HSE06 on r2SCAN geometries run on cubic Si (elemental silicon) (Fd3̄m, No. 227), Ni substituting for Si at the Lomer dislocation, Burgers vector 1/2⟨110⟩, line along ⟨110⟩, glide plane (001), core structure: 5/7 ring, one defect per 15.4 Å of line (remark: the same calculation in r2SCAN missed its lab check; the crystal between the cell's cores is strongly sheared) finished: binding energy to the dislocation (positive if they attract, Fermi level 0.23 eV above the valence band) = 1.17 eV, binding energy to the dislocation (positive if they attract, Fermi level 0.93 eV above the valence band) = 1.15 eV